We ran DFT-LDA on SnSi5N8 (space group I-4, tetragonal) and found that its theoretical minimum direct band gap is 3.663 eV. We ran HSE06 hybrid DFT on Y4RuNi3 (space group I4/mmm) (+0.75% biaxial strain in the (001) plane) and found that its theoretical energy band gap is 0.00 eV. We ran BLYP on zinc hexafluorostannate (space group R-3, rhombohedral) and found that its formation energy from the elements is -2.45 eV atom⁻¹. When Sc2In2Al3As7 (space group Cm, monoclinic) is calculated with r2SCAN meta-GGA, the mean As-site bond distance (CN = 6) is 2.735 angstrom. We ran PBEsol+D3 on Ag2SnCl6 (space group R-3, rhombohedral) and found that its theoretical minimum direct band gap is 1.702 eV. When NbCu2CoAl2 (space group Pmma, orthorhombic) (ε_[010] = +1%, uniaxial) is calculated with r2SCAN meta-GGA, the a-axis length is 4.199 angstrom, the b lattice parameter is 2.872 angstrom, the c is 13.00 angstrom, the density is 7.050 g cm⁻³, the nearest-neighbor distance averaged over all atoms is 2.489 angstrom and the shortest Cu–neighbor distance in the first coordination shell is 2.445 angstrom. We ran PET-OMat-S (machine-learned potential) on RhC6N6H3 (space group P-31m, trigonal) and found that its volume is 14.0 Å³ per atom. We ran r2SCAN meta-GGA on Ru2CoAl2 (space group I4/mmm, tetragonal) and found that its volume is 13.3 Å³ per atom. We ran PET-OMat-S (machine-learned potential) on ScPdGa (space group P-62m, hexagonal) and found that its formation energy from the elements is -0.87 eV atom⁻¹. When Ru2AgCu5 (space group P3m1, trigonal) (ε_[0001] = +1.5%, uniaxial) is calculated with DFT (PBEsol), the reflectivity at 589 nm is 67.92 %, the index of refraction n for 589 nm light is 2.470, the imaginary part of the refractive index at 589 nm is 4.330, the index of refraction n for 193 nm light is 0.985 and the imaginary part of the refractive index at 193 nm is 1.837. We ran r2SCAN meta-GGA on Sc2AsSb (space group Fd-3m, cubic) and found that its density is 5.184 g cm⁻³, its nearest-neighbor distance averaged over all atoms is 2.805 angstrom and its a-axis length is 11.37 angstrom. We ran r2SCAN meta-GGA on CdZn5Se4Te2 (space group P31m, trigonal) and found that its volume is 25.6 Å³ per atom. When FeCo5Cd2 (space group I4/mmm) is calculated with BEEF-vdW, the volume is 13.6 Å³ per atom. When TiFe2Al (space group P4/mmm, tetragonal) is calculated with PET-OMat-S (machine-learned potential), the wavenumber of the lowest-lying optical phonon at the Brillouin zone centre (negative if imaginary) is 193.7 cm^-1. We ran PET-OMAD-S (machine-learned potential) on Ga2Al4AsP5 (space group P3m1) and found that its bulk modulus is 78 GPa. When La2Zn5Sn3 (space group P-4m2, tetragonal) is calculated with WC, the theoretical energy band gap is 0.00 eV. We ran r2SCAN meta-GGA on Ta5C3P2 (space group R-3m, rhombohedral) (ε_[0001] = -1.5%, uniaxial) and found that its a-axis length is 3.250 angstrom, its c is 42.11 angstrom, its density is 12.97 g cm⁻³, its nearest-neighbor distance averaged over all atoms is 2.285 angstrom, its shortest P–neighbor distance in the first coordination shell is 2.527 angstrom and its distance from phosphorus to the furthest atom in its first coordination sphere is 2.542 angstrom. When CrSbF6 (space group R-3, rhombohedral) is calculated with HSE06 hybrid DFT (remark: doubtful: it relaxed to a cell whose proportions differ from the given one's by over 8%), the theoretical energy band gap is 4.29 eV. When CsRbZnFeH6 (space group P3m1, trigonal) is calculated with DFT (PBEsol), the theoretical minimum direct band gap is 1.587 eV. We ran r2SCAN meta-GGA on ZrCu2Pb (space group P63/mmc) (on the lattice of ZrCu2Sn) and found that its nearest-neighbor distance averaged over all atoms is 2.553 angstrom and its mean Pb-site bond distance (CN = 6) is 2.641 angstrom. When MnFe2Al3 (space group Cmmm, orthorhombic) (under 2 GPa pressure) is calculated with PBEsol+DMFT, the maximum PM-phase persistent d-shell moment is 2.406 Bohr magnetons and the largest instantaneous d-shell magnetic moment is 2.798 Bohr magnetons. When MoCo5Pt6 (space group Immm, orthorhombic) (under 4 GPa pressure) is calculated with PBEsol+DMFT, the maximum PM-phase persistent d-shell moment is 1.436 Bohr magnetons, the largest instantaneous d-shell magnetic moment is 1.824 Bohr magnetons and the QP mass enhancement is 2.538. When VNi5 (space group F-43m, cubic) (using the TaNi5 cell parameters) is calculated with r2SCAN meta-GGA, the density of states within about 0.2 eV of the Fermi energy is 0.825 states/eV per atom. We ran r2SCAN meta-GGA on Mg2OS (space group Pmmn, orthorhombic) and found that its formation energy from the elements is -2.29 eV atom⁻¹.